Computed values

Cerium incorporated on the magnesium sublattice in MgO (magnesium oxide) (in the q = +2 charge state) was studied in r2SCAN, where its isotropic on-site force constant of Ce equals 28.2 eV/Å².